We ran ωB97M-V//ωB97X-D3(BJ) on the gas-phase ion-pair formation e⁻ + SeHF → SeF⁺ + H⁻ + e⁻ (remark: not checked against measurements) and found that its thermochemical threshold at 0 K is 12.06 eV.